Computed values

| crystal | space group | system | theory | remark | result |
|---|---|---|---|---|---|
| SiP2 | - | selenium substituting for phosphorus (Se_P) (site 2 of 4) in a sheet, substituted fraction x = 1/32 | PBEsol | doubtful | workfunction 4.29 eV |
| (010)-oriented TiW3 surface | Immm | 8.9-Å-thick slab | HSE06 | - | calculated band-gap energy 0.00 eV |
| (101)-oriented ordered Ta2Ge0.5Si0.5 surface | P4/mcc | 3.9-Å-thick slab | BEEF-vdW | - | calculated band-gap energy 0.00 eV |
| PdNi3Ga3Al | R3 | neutral Ga-on-Pd antisite, 32-atom cell | HSE06 | - | DOS near EF (about ±0.4 eV) 0.160 states/eV per atom |